Calculated properties

Q: What does rev-vdW-DF2 give for an ordered monolayer of the thiol C6H5F9S (R-SH → RS* + H*, R = 1H,1H,2H,2H-perfluorohexyl, H* on a surface anion) on bare (111)-oriented Cu2O surface (molecules packed at 3.23 per nm², 1 to a cell) (remark: a non-stoichiometric surface may be more stable; includes a rearrangement of the surface)?
A: The number of gauche bonds in the tails is 0 per cell, the mean number of bonds to the surface is 2 per molecule and the mean bond length from the molecule's S to the surface's Cu is 2.19 Å.

Q: What does PBEsol give for the hop of a host Rh atom into an adjacent Rh vacancy in Rh2Si (space group Pnma, No. 62) (Rh(4c) → equivalent Rh(4c), d = 2.81 Å, jump vector (0.32, -0.5, 0.14) in units of a, b, c, nearest neighbor Si at 2.39 Å) (remark: not checked against measurements)?
A: The energy barrier is 2.18 eV.

Task: estimate the HSE06 result for Si on N's site in wurtzite AlN (space group P63mc) (charge 0, spin 1/2, about C1 symmetry, nucleus: Si with 4 Al at 2.22 to 2.27 Å, part of the defect and with the most spin) (remark: the isotropic part lacks core polarization).
Answer: isotropic ²⁹Si hyperfine coupling a 2.39 MHz and axial ²⁹Si hyperfine coupling b (A∥ = a + 2b) -71.9 MHz

Task: estimate the optB88-vdW//rev-vdW-DF2 result for the transfer of one hydrogen atom from NH3* to the surface, leaving NH2*, on Ru(0001) initially covered with 1.3 EtCp groups/nm² (surface cell area 1.59 nm²) (remark: the same calculation in rev-vdW-DF2 missed its lab check on clean surfaces' barriers; the clean surface's cell may differ in width).
Answer: energy of the transition state less that on the clean surface, both relative to the gas 0.18 eV

Task: estimate the transition-state theory on rev-vdW-DF2//r2SCAN+rVV10 result for the reaction [C5H4N]* + Mo(NtBu)2(NMe2)2 → NMe2* + [C5H4N]Mo(NtBu)2(NMe2)* (Mo(NtBu)2(NMe2)2 = bis(tert-butylimido)bis(dimethylamido)molybdenum) at a full inhibitor layer of pyridine (bound by pyridine → C5H4N* + ½ H2; 4.7 per nm²), less one molecule per cell, on clean (110) facet of W (1.48 nm² supercell, gas pressure 10 Pa) (remark: not checked against measurements; the product can fall back, so it assumes a further step that takes 1 s; with estimated vibrations).
Answer: log10 of the net rate per site in s⁻¹, ignoring competing reactions (150 °C) -31.1, log10 of the net rate per site in s⁻¹, ignoring competing reactions (250 °C) -28.9 and log10 of the net rate per site in s⁻¹, ignoring competing reactions (350 °C) -27.4

Task: estimate the r2SCAN+rVV10//rev-vdW-DF2 result for the reaction SiH2(CH3)2* → SiH2CH3* + CH3* on Cu(111) (remark: not checked against measurements).
Answer: reaction energy (each species adsorbed separately) 0.31 eV

Q: What does rev-vdW-DF2 give for a stack of α-In2Se3 (fourfold side down), α-In2Se3 (fourfold side down) and α-In2Se3 (fourfold side up) (bottom to top) in AbBcA BaAcB AcBbA stacking (stacking sequence read from the bottom up, capital letters denote anions) (remark: not checked against measurements; rough, as the gap is nearly or fully closed)?
A: The valence band maximum relative to the vacuum above is -5.180 eV and the conduction band minimum relative to the vacuum above is -5.285 eV.

Task: estimate the r2SCAN result for an O2_i molecule in a-In-Ga-Zn-O at an In:Ga:Zn atomic ratio of 2:3:1 (charge 0, as a triplet O2 molecule, with O bonded to no metal, and O bonded to Zn at 2.21 Å) (remark: a learned potential made the glass).
Answer: O-O bond length 1.226 Å, highest harmonic wavenumber of the defect's atoms, with the host held 1420 cm-1 and mean Bader charge of that O -0.10 e

Task: estimate the ωB97M(2)//PBE0-D3(BJ) result for the gas-phase reaction Ru(dmpd)2 + H2 → Ru(dmpd)H + Hdmpd (dmpd: 2,4-dimethylpentadienyl) (remark: not checked against measurements; the saddle lies below the separated products; oxidative addition wasn't searched).
Answer: activation enthalpy at 298 K (one step, from separated reactants) 118.7 kJ/mol

Q: What does r2SCAN give for F-doped InGaZnO4 (R3m, 6.25% of O sites substituted, 3.1×10²¹ cm⁻³) (crystal with Ga and Zn in separate layers, periodic array of neutral dopants, site beside 1 Ga and 3 Zn, at the undoped r2SCAN lattice, site symmetry 3m, no spin-orbit coupling) (remark: not checked against measurements; another form is close in energy, and other methods may prefer it)?
A: The band velocity relative to the undoped band's (corrected for the array's band folding, at the Fermi surface) is 1, the spectral weight kept by the unfolded band (at the Fermi surface) is 97 %, the share of the band on F (at the Fermi surface) is 1.4 % and the share of the band on the replaced atom before doping (at the Fermi surface) is 2.6 %.

Q: What does r2SCAN+rVV10 give for the etch step (*Ge)2(*GeCl)GeCl + H2O(g) + H2O(g) → (*Ge)2(*GeCl)Ge(OH) + HCl(g) + H2O(g) (H2O replacing Cl, with a second H2O as the proton's relay) on Cl/Ge(100)-(2×1) with Cl-Ge-Ge-Cl dimers (1.28 nm² surface cell)?
A: The zero-point correction to the co-adsorption energy of both molecules before reaction is 0.15 eV and the zero-point correction to the reaction energy (from the separated reactants to the separated products) is -0.06 eV.

Task: estimate the rev-vdW-DF2 result for AlH(CH3)2Cl(a) → Al(CH3)2Cl(a) + H(a) on the Al-terminated (100) face of RuAl (remark: this method puts whole depositions too far uphill).
Answer: reaction energy (each species adsorbed separately) 0.33 eV